Simulation summary

| Formula | Space group | Case | Functional | Near-Fermi-level density of states (DOS, window half-width ≈ 0.2 eV) [states/eV per atom] |
|---|---|---|---|---|
| TiSc2SiC | P4/mmm, No. 123 | keeping the Sc2TiGaC lattice | DFT-PBEsol | 0.663 |
| VTiHfN3 | P3m1, No. 156 | - | MS-PBEl | 0.492 |